DFT results

Calculations on monoclinic Sn<sub>3</sub>Ge<sub>7</sub>Si<sub>2</sub> [Cm] with PBEsol yield a formation energy of 0.1 eV/atom.
With PET-MAD-S 1.6 (machine-learned potential), we obtain for orthorhombic ScAuSn [Pnma] a formation energy of -0.7 eV/atom.
With MACE-MPA-0 (machine-learned potential), we obtain for Si3GeSn2 [P3m1] an elastic constant C44 of 25.23 GPa, a Poisson's ratio (Hill average) of 0.317, a Vickers hardness (empirical estimate) of 3.910 GPa, a longitudinal speed of sound in a polycrystal of 4.755 km/s, a transverse speed of sound in a polycrystal of 2.462 km/s and an elastic Debye temperature of 278.6 K.
With rVV10, we obtain for orthorhombic C<sub>2</sub>H<sub>2</sub>N<sub>2</sub>O [Pnma] (remark: doubtful: it relaxed to a cell whose proportions differ from the given one's by over 8%) a theoretical band gap of 3.6 eV.
Calculations on rhombohedral ordered Ga<sub>0.2</sub>In<sub>0.8</sub>As<sub>0.2</sub>Sb<sub>0.8</sub> [R3m] (uniaxial strain ε = +1% along [0001]) with r2SCAN yield a mean transverse strain of -0.232 %.
Calculations on monoclinic GaNbO<sub>4</sub> [C2/m] (uniaxial strain ε = +0.75% along [100]) with LDA (remark: doubtful) yield a hole mass (harmonic mean over directions) of 2.586 m_e.
With PBEsol, we obtain for hexagonal Co<sub>5</sub>Al [P-62m] a formation energy of -0.1 eV/atom.
Calculations on VW2Si6 [Immm] with vdW-DF yield a density of states within about 0.2 eV of the Fermi level of 0.301 states/eV per atom.